Calculated properties

The band of the Si-N stretch of NH bonded to Hf and Si (one mode per cell) at the reacting site after the step N-H* + Hf(MeCp)2Me(OMe) → N-Hf(MeCp)2(OMe)* + CH4 on β-Si3N4(0001) with 6.0 NH2/nm² and 6.0 NH/nm² (cell covering 1.5 square nanometres) was studied in PBEsol (remark: such values missed their lab check in r2SCAN+rVV10; the product may have lower forms), where its ω_harm equals 859 cm^-1. An interstitial potassium atom (K_i) in α-calcium difluoride was studied in HSE06 (remark: this charge state isn't settled), where its nearest-neighbour K–F distance, charge state +1 equals 2.40 Å. gaseous IrH2Cl (name: chlorodihydridoiridium) was studied in G0W0@ωB97X-D3(BJ)//ωB97X-D3(BJ) (remark: not checked against measurements), where its binding energy of occupied level 1, counted from the highest, with levels of like energy grouped equals 9.3 eV, its binding energy of occupied level 2, counted from the highest, with levels of like energy grouped equals 9.9 eV, its binding energy of occupied level 3, counted from the highest, with levels of like energy grouped equals 12.3 eV, its binding energy of occupied level 4, counted from the highest, with levels of like energy grouped equals 13.4 eV, its binding energy of occupied level 5, counted from the highest, with levels of like energy grouped equals 13.5 eV and its binding energy of occupied level 6, counted from the highest, with levels of like energy grouped equals 13.6 eV. Within r2SCAN, the V_Nb–O complex in columbium carbide (Fm-3m, no. 225) (O-Nb coordination number 5, off-lattice host C, incl. vacancy formation, μ_O from H2O with H2 as product, μ_Nb from the pure element) (remark: not checked against measurements; the defect's cell may have distorted, which slightly raises its energy) is found to have an E_sol (no ZPE) of 4.63 eV and a solution energy E_sol including zero-point energy of 4.39 eV.